Simulation summary

| formula | space group | system | functional | result |
|---|---|---|---|---|
| MnCuZn₆ | #123 | +2% isotropic strain within the (001) plane | mTASK | density of states within about 0.2 eV of the Fermi level 0.218 states/eV per atom; largest spin moment on one atom 4.101 μB |
| HgBeZn₂S₂Se₂ | #3 | - | MACE-MPA-0 (machine-learned potential) | formation energy -0.61 eV per atom |